Task: estimate the HSE06 on r2SCAN+rVV10 geometries result for a parallel bilayer of CdI2-type PbCl2 on InSe in AbbA CaB stacking (sites lettered from the bottom, anions in capitals, strained to a common lattice) (remark: not checked against measurements).
Answer: calculated E_gap 2.07 eV

Task: estimate the DD-PBE0 on r2SCAN+rVV10 geometries result for a perovskite CaTiO₃ supercell of 8 formula units with 1 Ti replaced by Y and another 1 by Nb (lowest arrangement found, stress-free, space group P1) (remark: not checked against measurements).
Answer: calculated E_gap 4.01 eV

Q: What does GGA-PBEsol give for neodymium-doped zinc blende AlN, 8.33 at.% on the cation sublattice (stress-free, one quasi-random Al44Nd4N48 cell) (remark: the same calculation in HSE06 missed its lab check; 4f levels left out)?
A: The calculated E_gap (counting any defect levels) is 2.77 eV.

Q: What does HSE06 on r2SCAN+rVV10 geometries give for layered hexagonal Al₀.₆₇Sc₀.₃₃N alloyed with B (16.7% of the cation sublattice), flat layers imposed (clamped to the wurtzite phase's (0001) plane at -3% biaxial strain, one quasi-random Al24Sc16B8N48 cell) (remark: this method missed its lab check)?
A: The calculated E_gap (counting any defect levels) is 3.57 eV.

Q: What does r²SCAN give for the polar Pca2₁ phase of ZrO₂ with 3.12 cat.% Nb and N on 1.56% of anion sites (stress-free, one quasi-random Zr31NbO63N cell) (remark: not checked against measurements)?
A: The calculated E_gap (counting any defect levels) is 3.63 eV.

Task: estimate the GGA-PBEsol result for polar orthorhombic (Pca21) Hf₀.₅Zr₀.₅O₂ with Ge on 6.25% of the cation sites ((001) film at +1% biaxial strain, one quasi-random Hf15Zr15Ge2O64 cell) (remark: not checked against measurements).
Answer: calculated E_gap (counting any defect levels) 3.78 eV

Q: What does DD-PBE0 on r2SCAN+rVV10 geometries give for La/Ta co-substituted anatase TiO₂ with 1 La and 1 Ta on the Ti sublattice per 8 f.u. (lowest arrangement found, stress-free, space group P1) (remark: not checked against measurements)?
A: The calculated E_gap is 3.77 eV.

Q: What does r²SCAN give for co-substituted antipolar Pbca-ZrO₂ with La at a cation fraction of 3.12% and F at an anion fraction of 1.56% (stress-free, one quasi-random Zr31LaO63F cell) (remark: not checked against measurements)?
A: The calculated E_gap (counting any defect levels) is 4.26 eV.

Q: What does HSE06 on r2SCAN+rVV10 geometries give for monoclinic P21/c ZrO₂ doped with 12.5% Ce on the cation sites (clamped to the polar phase's (001) plane at +2% biaxial strain, in its own lowest orientation, one quasi-random Zr28Ce4O64 cell) (remark: not checked against measurements)?
A: The calculated E_gap (counting any defect levels) is 3.96 eV.

Task: estimate the HSE06 on r2SCAN+rVV10 geometries result for layered hexagonal (held flat) AlN with Sc on 16.7% of the cation sites (clamped to the wurtzite phase's (0001) plane at -2% biaxial strain, one quasi-random Al40Sc8N48 cell) (remark: this method missed its lab check).
Answer: calculated E_gap (counting any defect levels) 3.27 eV

Q: What does r2SCAN+rVV10 give for polar orthorhombic HfO₂ (space group 29) with cation-site Ba at 3.12% and compensating O vacancies on 1.56% of the O sublattice ((111) film at +2% biaxial strain, one quasi-random Hf31BaO63 cell) (remark: not checked against measurements)?
A: The calculated E_gap (counting any defect levels) is 4.52 eV.

Task: estimate the HSE06 on r2SCAN+rVV10 geometries result for layered hexagonal (held flat) Al0.67Sc0.33N with Zn on 4.17% of the cation sites and Ti on 4.17% of the cation sites (stress-free, one quasi-random Al28Sc16Ti2Zn2N48 cell) (remark: this method missed its lab check).
Answer: calculated E_gap (counting any defect levels) 2.27 eV